DFT results

We ran DFT-r2SCAN on a neutral vacant As site (Va<sub>As</sub>) in SrAg<sub>3</sub>As<sub>2</sub> in No. 12 (Wyckoff position 4i (0.48, 0, 0.83), As-rich limit) and found that its E<sub>form</sub> is 0.97 eV.
We ran DFT-r2SCAN on a neutral vacant O site (Va<sub>O</sub>) in ordered Sr<sub>0.5</sub>Ca<sub>0.5</sub>O in No. 166 (μ_O at the O-rich limit) and found that its E<sub>form</sub> is 7.10 eV.
We ran DFT-r2SCAN on a neutral vacant Mg site (Va<sub>Mg</sub>) in GdMg<sub>2</sub> in No. 227 (μ_Mg at the Mg-rich limit) and found that its E<sub>form</sub> is 1.26 eV.
When a neutral vacant Ag site (Va<sub>Ag</sub>) in Ag<sub>3</sub>SnP<sub>7</sub> in No. 11 (2e site (0.07, 0.25, 0.33), under Ag-rich conditions) is calculated with DFT-r2SCAN, the E<sub>form</sub> is 1.00 eV.
We ran r2SCAN+U on a neutral O vacancy in Ca3ZnCoO6 in C2/c (site 8f at 0.13 0.09 0.92, O-rich) and found that its E<sub>form</sub> is 1.99 eV.
We ran r2SCAN+U on a neutral vacant Ba site (Va<sub>Ba</sub>) in Ba<sub>2</sub>CrO<sub>4</sub> in No. 62 (Wyckoff position 4c at (0.35, 0.25, 0.93), Ba-rich limit) and found that its E<sub>form</sub> is 4.80 eV.
When a neutral Sr vacancy in Ba2SrIrO6 in C2/m (Sr-rich) is calculated with DFT-r2SCAN, the E<sub>form</sub> is 7.33 eV.
We ran r2SCAN+rVV10 on a neutral vacant Bi site (Va<sub>Bi</sub>) in La<sub>3</sub>HfBi<sub>5</sub> in No. 193 (4d (1/3, 2/3, z) with z = 0, Bi-rich chemical potentials) and found that its E<sub>form</sub> is 1.70 eV.
When a neutral vacant S site (Va<sub>S</sub>) in AgS<sub>2</sub>O<sub>6</sub>F<sub>2</sub> in No. 14 (4e site (0.15, 0.22, 0.33), under S-rich conditions) is calculated with DFT-r2SCAN, the E<sub>form</sub> is 7.66 eV.
We ran DFT-r2SCAN on a neutral vacant Y site (Va<sub>Y</sub>) in YP<sub>5</sub> in No. 11 (μ_Y at the Y-rich limit) and found that its E<sub>form</sub> is 6.36 eV.
When a neutral K vacancy in KBa4Sb3O in I4/mcm (K-rich) is calculated with r2SCAN+rVV10, the E<sub>form</sub> is 2.04 eV.
We ran DFT-r2SCAN on a neutral Zr vacancy in ZrFe6Ge4 in R-3m (Zr-rich) and found that its E<sub>form</sub> is 2.41 eV.
When a neutral vacant Sc site (Va<sub>Sc</sub>) in Sc<sub>11</sub>Ge<sub>10</sub> in No. 139 (16n site at (0, 0.33, 0.4), Sc-rich conditions) is calculated with DFT-r2SCAN, the E<sub>form</sub> is 2.47 eV.
We ran DFT-r2SCAN on a neutral vacant Ru site (Va<sub>Ru</sub>) in SrRu<sub>2</sub>Ge<sub>2</sub> in No. 139 (μ_Ru at the Ru-rich limit) and found that its E<sub>form</sub> is 1.30 eV.
We ran r2SCAN+rVV10 on a neutral vacant Zn site (Va<sub>Zn</sub>) in ordered Mg<sub>0.5</sub>Zn<sub>0.5</sub>Se in No. 31 (μ_Zn at the Zn-rich limit) and found that its E<sub>form</sub> is 4.19 eV.
We ran r2SCAN+rVV10 on a neutral In vacancy in CuAu-ordered InGaSb2 in P-4m2 (In-rich) and found that its E<sub>form</sub> is 2.04 eV.